At the r²SCAN+rVV10//rev-vdW-DF2 level, the reaction Si2Cl6* → 2 SiCl3* on Si-terminated TaSi2(10-12) precovered with 5.2 I per nm² (1.53 nm² cell) (remark: the same calculation in rev-vdW-DF2 missed its lab check on clean surfaces' barriers; only an estimate, as no saddle converged) shows an ETS − EIS, with the adsorbed reactant as initial state of 2.58 eV and an ETS − E(gas-phase reactant) of 1.98 eV.
At the rev-vdW-DF2 level, Zr(CH2) on Al-terminated ZrAl3(110) with the ZrAl₃-type (D0₂₃) structure shows a shortest Zr–Al bond length between adsorbate and surface of 2.62 Å, a nearest-neighbor distance from adsorbate Zr to surface Zr of 3.68 Å, a shortest C–Al bond length between adsorbate and surface of 2.12 Å, a length of the Zr–C bond in the adsorbed state of 2.23 Å, a length of the Zr–H bond in the adsorbed state of 2.24 Å and a longest intra-adsorbate C-H bond length of 1.13 Å.
At the HISS level, P on Si's site with added H near the interface of Si4O5N2 on Si(001) (3.5 Å into the Si from interface 1) (remark: one site in one model; its depth differs with its charge; not checked against measurements) shows a ΔE_pass (molecular H2 reference, EF at Si midgap, negative if exothermic) of 0.78 eV.
According to PBEsol on HSE06 geometries, B on Ga's site next to interstitial Ga in wurtzite GaN (P63mc) (charge 0, spin 1/2, about Cs symmetry, nucleus: N with 4 Ga at 1.92 to 1.96 Å, 3.92 Å from the atom with the most spin, mean of 2 alike) has an isotropic hyperfine parameter A_iso of ¹⁴N of 10.7 MHz, a ¹⁴N anisotropic hyperfine constant b (A∥ = a + 2b) of 1.71 MHz, a ¹⁴N NQCC of -0.51 MHz and a net spin within the atom's Voronoi cell of 0.035 electrons.
According to r²SCAN+rVV10, the reaction Nb-O + CH3OH → Nb-OCH3 + H-O of one molecule with one Nb-O bond in Nb2O5 in the amorphous state (at one 1.83 Å bond picked as typical, with the attacked Nb bonded to 5 O, and the leaving O to 2 Nb at an angle of 136° to the bond) (remark: a learned potential made the glass; the attacked bond doesn't fully break; the search may have missed a lower form) has a calculated supercell bandgap at the Γ point in the transition state of 3.18 eV and a calculated Γ-point band gap of the product supercell of 3.09 eV.
At the rev-vdW-DF2 on r²SCAN+rVV10 geometries level, one Ne atom in ZrSiO4 in the amorphous state (at one cell's bottleneck, in a ring of 5 Zr, 4 Si and 9 O atoms, centred 2.06 Å from the nearest atom of the undisturbed glass, closest contact Ne to O 2.34 Å) (remark: not checked against measurements; a learned potential made the glass) shows an Ea for permeation (highest transition state on the easiest route through the glass vs. the free gas) of 0.96 eV and a diffusion activation energy ED (maximum along the most favourable pathway through the glass, measured from the most stable site) of 0.85 eV.
At the PBEsol level, Ru (P63/mmc, hexagonal) (in shear on (0001) along [2-1-10], other stresses relaxed) (remark: past the first instability in r2SCAN) shows a true stress in shear at 21% strain of 17.6 GPa.
At the RPBE on r²SCAN geometries level, Rh solute in MoSi2 (I4/mmm, tetragonal) (rich limits set by the pure elements or spontaneous vacancies, ignoring other compounds) (remark: not checked against measurements; may not be converged with the cell's size; this route is in doubt) shows a Q_int (equilibrium, Mo-rich, from the most stable site) of 5.43 eV and a Q_int (equilibrium, Si-rich, from the most stable site) of 6.81 eV.
According to r²SCAN, a free-standing wire, 0.49 nm across and running along [2-1-10], of Al3Pd2 (P-3m1, trigonal) (5 atoms per repeat, as Al3Pd2) has a fraction of bulk bonds broken in the ideal cut (bond cutoff 3.08 Å) of 50 % and a fraction of atoms with CN < CN_bulk in the ideal bulk-truncated structure of 100 %.
According to ωB97M-V//ωB97X-D3(BJ), the reactant complex of the gas-phase abstraction Ir(Me-amd)(CO)2 + H → Ir(CH3NC(CH2)NCH3)(CO)2 + H2 (doublet; Me-amd: N,N'-dimethylacetamidinate) (remark: not checked against measurements) has a H − H(separated reactants) at 298 K of -140.5 kJ mol⁻¹.
At the r²SCAN level, a Ga atom (bonded to 4 O; 3.96 Å from the defect) at interstitial H (charge +1; as a hydroxyl; nearest metals Ga at 2.3 Å, Zn at 2.3 Å, Ga at 2.6 Å, Ga at 2.7 Å and Ga at 2.8 Å) in amorphous Ga-Zn oxide (Ga:Zn = 5:1) (remark: such values missed their lab check; a learned potential made the glass; includes a lasting rearrangement of the glass) shows a gallium-71 quadrupolar coupling C_Q of 22.2 MHz and a ηQ of 0.69.
According to r²SCAN on HSE06 geometries, the Mg_Si–Ti_Si center in β-Si3N4 (charge -1, spin 1/2, about C1 symmetry, nucleus: Si with 4 N at 1.73 to 1.74 Å, 3.33 Å from the atom with the most spin) has a net spin within the atom's Voronoi cell of 0.000 electrons.
At the r²SCAN level, an O atom (neighbours In at 2.12 Å (which has 6 O), In at 2.14 Å (3 O), Zn at 2.15 Å (4 O), In at 2.20 Å (5 O); 2.47 Å from the defect) at an O vacancy with one H 3.6 Å away (charge 0; as H on metal; the missing O was bonded to 3 In; the metals nearest to the vacant site are In at 2.0 Å, In at 2.0 Å, In at 2.7 Å, In at 3.4 Å and In at 3.5 Å) in a-InZnO (In:Zn = 2:1) (remark: not checked against measurements; a learned potential made the glass; it may ionize in a larger cell; this form is never the stable one in HSE06) shows an isotropic ¹⁷O hyperfine constant a_iso of -27.4 MHz, a ¹⁷O hyperfine principal value (smallest in magnitude) of -20.2 MHz, an intermediate-magnitude ¹⁷O A-tensor principal component of -20.3 MHz and a ¹⁷O hyperfine principal value (largest in magnitude) of -41.5 MHz.
According to LAK on r²SCAN geometries, a Zn atom (bonded to 4 O; 3.81 Å from the defect) at an O vacancy (charge +2; the missing O was bonded to 1 In and 3 Zn; nearest metals In at 1.9 Å, Zn at 2.2 Å, Zn at 2.6 Å, Zn at 3.0 Å and Zn at 3.3 Å) in amorphous In-Zn oxide (In:Zn = 1:1) (remark: such values missed their lab check; a learned potential made the glass; includes a lasting rearrangement of the glass) has a ⁶⁷Zn quadrupole coupling C_Q (eQV_zz/h) of 38.0 MHz.
At the PBE0-D3(BJ)/SMD//B3LYP-D4 level, the oxidation of the Si–Ge bond in the SiGe cluster model Si(GeH3)(SiH3)(OH)-GeH3 by H2O2 in aqueous solution (3 further explicit waters, etchant at 1 mol/L, multistep oxidation) (remark: this method missed its lab check; the change with temperature is unreliable; ωB97M-V's barriers for Ge and SiGe are far above those from measured etch rates) shows a log10 of the pseudo-first-order Eyring rate constant per bond in s⁻¹ at 80 °C and 1 mol/L etchant of -1.2.
According to RPBE//r²SCAN+rVV10, the reaction O-InMe(dmp)* + O3 → O-In(dmp)(OOOMe)* (oxidant's insertion; following O-H* + InMe2(dmp) → O-InMe(dmp)* + CH4; the grafted In is bonded to one O of the surface; dmp = 3-dimethylaminopropyl) on hydroxylated α-cristobalite SiO2(101) with 4.9 single silanols per nm² (1.63 nm² cell) (remark: not checked against measurements) has a product energy referenced to the separated reactants of -2.29 eV.
According to PBEsol on HSE06 geometries, the W_Hf–Va_Zr center in ordered Hf0.5Zr0.5O2 (Pc, monoclinic) (polar orthorhombic phase, Hf and Zr in alternate (001) planes, charge -3, spin 1/2, about C1 symmetry, nucleus: Zr with 7 O at 2.04 to 2.25 Å, 3.47 Å from the atom with the most spin) (remark: not checked against measurements) has a ⁹¹Zr nuclear quadrupole coupling constant (NQCC) of 17.3 MHz.
At the PBEsol on HSE06 geometries level, Sb_La in A-type La2O3 (charge -1, spin 1/2, about Cs symmetry, nucleus: O with 1 Sb at 2.04 Å and 3 La at 2.44 to 2.46 Å, 2.04 Å from the atom with the most spin) (remark: this charge is never the stable one) shows an isotropic hyperfine parameter a for ¹⁷O of -5.55 MHz, an A_dip(¹⁷O) (A∥ = A_iso + 2A_dip) of -6.73 MHz, an e²qQ/h for ¹⁷O of -3.97 MHz and a net spin within the atom's Voronoi cell of 0.053 electrons.
At the ωB97X-D3(BJ) level, gaseous OsO3(NH2NH)(OH) (remark: a species has a lower, rearranged form) shows a net dipole moment of 1.76 D.
According to transition-state theory with Eckart tunneling on PW6B95-D3(BJ)//ωB97X-D3(BJ), the gas-phase protolysis ScCp2Cl + HCl → ScCpCl2 + CpH (remark: the same calculation in ωB97M-V missed its lab check on rates) has a log₁₀[k∞(100 °C)/(cm³ molec⁻¹ s⁻¹)] of -15.1, a log₁₀[k∞(200 °C)/(cm³ molec⁻¹ s⁻¹)] of -14.8, a log₁₀[k∞(300 °C)/(cm³ molec⁻¹ s⁻¹)] of -14.6 and a log₁₀[k∞(400 °C)/(cm³ molec⁻¹ s⁻¹)] of -14.4.
At the HSE06 level, Sc on Si's site in Si2N2O (Cmc21) (charge 0, spin 1/2, about C1 symmetry, nucleus: Si with 1 O at 1.61 Å and 3 N at 1.71 to 1.75 Å, 1.75 Å from the atom with the most spin) (remark: the isotropic part lacks core polarization) shows an eigenvalue of A(²⁹Si) closest to zero of 26.8 MHz, a ²⁹Si A-tensor principal component of second-largest magnitude of 27.0 MHz and a largest-magnitude principal component of A(²⁹Si) of 27.5 MHz.
According to HSE06, N on P's site next to interstitial H in zinc-blende InP (F-43m) (charge 0, spin 1/2, about C3v symmetry, nucleus: P with 4 In at 2.56 to 2.59 Å, 4.92 Å from the atom with the most spin, mean of 6 alike) (remark: the isotropic part lacks core polarization) has an isotropic hfcc a(³¹P) of 6.28 MHz and a ³¹P dipolar HFC A_dip (A∥ = A_iso + 2A_dip) of 1.74 MHz.
At the rev-vdW-DF2 level, a bilayer of SnSSe (Se-Sn-S from the bottom) on SnSSe (S-Sn-Se from the bottom) midway between AbC AcB and AbC BaC stacking (sites lettered from the bottom, anions in capitals) (remark: not checked against measurements; sensitive to the choice of valence shells) shows a stacking energy ΔE_stack relative to the AbC AcB registry of 21.42 meV per unit cell and a spacing of the atomic planes bounding the van der Waals gap of 3.148 Å.
At the r²SCAN level, In2O3 in the Ia-3 structure with 1.56% substitution of In by Ge (4.8×10²⁰ cm⁻³) (periodic array of neutral dopants, site beside 6 O, at the undoped r2SCAN lattice, site symmetry -3, no spin-orbit coupling) (remark: not checked against measurements; another form is close in energy, and other methods may prefer it) shows a rigid-band Fermi level above the CBM of the pristine host at the same electron density of 0.845 eV and a Fermi-level DOS of the undoped crystal in the rigid-band approximation (RBA) at the same electron density n of 1.1e+21 per eV per cm³.